Simulation summary

Task: estimate the r2SCAN result for Mg substituting for Sc at the Σ5 (310)[001] symmetric tilt grain boundary in L1_2-Al3Sc (Sc substitutional site, 3.7 Å off the boundary plane, 1 solute/1.06 nm²) (remark: not checked against measurements).
Answer: segregation energy from a substitutional site in bulk Al3Sc (negative if bound) -0.23 eV